First-principles data

crystal & case & functional & metastable transition level above valence band (+4/+3) [eV] & metastable transition level below conduction band (+4/+3) [eV] & metastable transition level above valence band (+3/+2) [eV] & metastable transition level below conduction band (+3/+2) [eV] & metastable transition level above valence band (+2/+1) [eV] & metastable transition level below conduction band (+2/+1) [eV] \\
\hline
monoclinic HfO$_{2}$ & $\mathrm{S_{O}}$–$\mathrm{Ti_{Hf}}$ pair & DFT-HSE06 & 2.72 & 2.97 & 1.02 & 4.66 & 2.63 & 3.06 \\